DFT results

* P-62m CaP(10-10) on Fm-3m CaS(100): r2SCAN+rVV10 separation work 0.746 J m-2, shortest film–substrate distance 2.79 Å, dipole potential step across the interface 0.107 eV
* rhombohedral PtCoO₂(01-12) grown on cubic Cu(111), fit 3: r2SCAN+rVV10 separation work 2.28 J m-2, shortest film–substrate distance 1.97 Å, V_CPD 0.235 eV
* cubic Al(111) grown on cubic Lu₂O₃(110), fit 4: r2SCAN+rVV10 (remark: this method failed a lab check: work of separation) separation work 1.19 J m-2
* orthorhombic Ca₃GeO(110) grown on cubic CaF₂(111), fit 3: r2SCAN+rVV10 separation work 1.18 J m-2, shortest film–substrate distance 2.17 Å, dipole potential step across the interface 1.51 eV
* hexagonal LaCu₂(0001) grown on trigonal Sb₂Te(0001): r2SCAN+rVV10 separation work 1.61 J m-2, shortest film–substrate distance 2.80 Å, V_CPD -0.0116 eV
* Cmcm TiSi2(010) on P42/mnm RuIn3(001): r2SCAN+rVV10 (remark: this method failed a lab check: work of separation) separation work 2.12 J m-2
* tetragonal In(101) grown on cubic FeNi₃(111): r2SCAN+rVV10 separation work 2.56 J m-2, shortest film–substrate distance 2.52 Å, V_CPD -1.10 eV
* rhombohedral Pt₃Te₄(0001) grown on cubic BaSnO₃(100): r2SCAN+rVV10 (remark: this method failed a lab check: work of separation) separation work 0.542 J m-2